First-principles data

## ordered CuIn0.5Al0.5S2 (space group I-42m), (100) surface plane, 10.8 Å thick film
HSE06 results
ionization potential (IP): 5.4 eV

## ZrTi2SnSe8 (space group P2/m), freestanding sheet, 1L
HSE06+D3(BJ) results
ionization potential (IP): 6.0 eV

## Ga2SeS, As substituting for S in a sheet, 1 in 8
PBEsol+D3 results
ionization potential (IP): 5.5 eV

## Fr2Se (space group Fm-3m), (110) surface, 11.9 Å film
GAM results
ionization potential (IP): 2.9 eV

## ordered SnTe0.25S1.75, neutral Sn-site vacancy (VSn) (next to 6 S) in a sheet, 36-atom host supercell
r²SCAN+D3(BJ) results
remark: doubtful
ionization potential (IP): 6.4 eV

## In3Ga2P5 (space group Imm2), (100) surface, 8.0 Å film
r²SCAN results
ionization potential (IP): 5.5 eV

## Rb2AgRhCl6, film with its surfaces parallel to the (10-10) planes, about 12 Å thick, orientation given in the ordered crystal's axes, with sodium in place of the outermost rubidium
PBEsol results
ionization potential (IP): 5.6 eV

## CsK2OsO4 (space group I-4m2), (100) surface plane, 16.0 Å thick film
r²SCAN results
ionization potential (IP): 3.2 eV

## In2Al2NP3 (space group P3m1), (11-20) surface, 3.8 Å film
r²SCAN+D4 results
ionization potential (IP): 5.8 eV

## Pb4SnSe5 (space group C2/m), (100) surface plane, 18.6 Å thick film
HSE06 results
ionization potential (IP): 4.5 eV

## ordered Hf0.8Zr0.2S0.8Se1.2 (space group Cm), freestanding sheet, 2-layer-thick film
mTASK results
ionization potential (IP): 6.2 eV

## CdHg2Te3 (space group I-4m2), (100) surface plane, 9.2 Å thick film
LDA results
ionization potential (IP): 5.3 eV

## tetragonal zircon BiVO4 (space group I41/amd), (100) surface, 3.7 Å film
PBEsol results
ionization potential (IP): 7.4 eV

## NaO4I (space group C2/c), (001) surface plane, 5.9 Å thick film
HSE06 results
ionization potential (IP): 9.6 eV

## ordered In0.75Ga0.25P0.25As0.75 (space group Cm), (010) surface plane, 8.4 Å thick film
PBEsol+D3 results
ionization potential (IP): 5.0 eV

## LaNiBi (space group F-43m), (110) surface plane, 4.7 Å thick film
BLYP results
ionization potential (IP): 3.0 eV